G0W0 from r²SCAN (with r²SCAN's spin-orbit coupling added) predicts that Li5SbO5 in C2/m, no. 12 has a calculated smallest direct gap from G0W0 with spin-orbit coupling of 6.42 eV and a lowest direct bandgap relative to the fundamental bandgap (one-shot GW with spin-orbit interaction) of 0.35 eV.
r2SCAN predicts that CuBS2 in I-42d has an ε∞ (r2SCAN) of 7.81.
r²SCAN+rVV10 predicts that the (01-18) surface of ZnAlSbTe in R3m has a specific surface energy of 0.6 J m⁻².
r²SCAN with the coupling to phonons gives LiNi4H5 in I4/m, no. 87 (spin-orbit: if heavy) an electronic heat capacity coefficient calculated with r2SCAN, after any correction for spin-orbit interaction of 11.94 mJ/(mol K²).
r2SCAN gives a (100)-oriented Ac2O3 surface in Pnma, no. 62 a specific surface energy of 0.7 J m⁻².
r2SCAN gives La2BiV3O12 in P-1, no. 2 a modulus of rigidity of 45.4 GPa and a modulus of elasticity in tension of 122 GPa.
r²SCAN+U predicts that LaRhWO6 in C2/m has a static εr of 18.
r2SCAN gives NpNbO6 in R-3, no. 148 a V/N of 15 Å^3/atom.
a photodiode's simulation (drift-diffusion, with HSE06's gap and AMSET on r²SCAN's bands) gives Cs2Sn2O3 in I213 (wavelength: 355, thickness: 2000, diameter: 50, bias: 3, gap: HSE06, bands: semilocal) a photodetector bandwidth of 2.74 GHz, a QE at 355 nm of 100 %, a bandwidth-efficiency product (BEP) of 2.74 GHz and a J_sat of 103.8 A/cm².
r2SCAN predicts that YScH2O2 in P-4m2, no. 115 has a ρ_calc of 4.23 g/cc, an energy relative to the most stable decomposition products of 52 meV/atom and an E_coh of 5.50 eV/atom.
Experimentally, CuAl2 (I4/mcm) has a density of 4.27 g/cm³ (θ). r²SCAN+rVV10 gives theta-CuAl2 in I4/mcm a ρ_calc of 4.54 g/cc, an energy relative to the most stable decomposition products of 43 meV/atom, an E_coh of 4.03 eV/atom and a N(EF) of 0.32 per eV per atom.
r2SCAN gives TcAl2 in P6_222, no. 180 a bulk modulus B0 of 175 GPa.
As measured, Si3N4 (γ, spinel, Fd-3m) has a band gap of 5.05 eV. HSE06 gives Si3N4 in P2/m, no. 10 a calculated minimum vertical gap between the valence and conduction bands of 5.03 eV.
r2SCAN gives a (010)-oriented Dy2MgTiO6 surface in Pm, no. 6 a specific surface energy of 1.2 J m⁻².
r2SCAN predicts that ZnNi3O7 in R-3 has a modulus of rigidity of 49 GPa and a modulus of elasticity in tension of 131 GPa.
derived from AMSET without the carriers' screening of phonons (r²SCAN's bands fitted to HSE06's, with spin-orbit coupling), and from the phonons' Boltzmann equation (r²SCAN) predicts that AgInSiTe4 in I-4, no. 82 (temperature: 300) has a dimensionless figure of merit at 900 K, optimised over electron concentration, with the phonon thermal conductivity scaled from 300 K of 1.41.